Simulation summary

Within r²SCAN, Ga9Al7O24 (space group Pm) is found to have a bulk modulus of 192 GPa. Ba2AuO3 (space group C2/m) was studied in r2SCAN+rVV10, where its bulk modulus equals 82 GPa. Within r²SCAN, FeSi23O47F (space group P1) is found to have a density of 2.65 g/cm³, an energy above competing phases of 22 meV/atom and a cohesive energy of 6.38 eV/atom. Ca4PbO5 (space group I4/m) was studied in HSE, where its net moment equals 0.00 μB per atom. Within r²SCAN, Nd2Ir (space group Pnnm) is found to have a density of 9.33 g/cm³, an energy above competing phases of 20 meV/atom and a states at Fermi level of 0.69 per eV per atom. MgZnSnGeN4 (space group Pc) was studied in r²SCAN, where its energy of formation equals -0.41 eV per atom. the Ag7Ga6Te13 (001) surface (space group C2) (slab: large) was studied in RPBE, where its adsorption energy of COOH by RPBE equals -0.42 eV, its adsorption energy of HCOO by RPBE equals -0.36 eV and its adsorption energy of COOH less that of HCOO by RPBE equals -0.06 eV. Hf2Pt2SnGe (space group R3m) was studied in a learned potential, Reuss's bound at 300 K, on a structure that the potential relaxed and DFT didn't, where its Reuss bulk modulus at 300 K by a learned potential equals 157.1 GPa.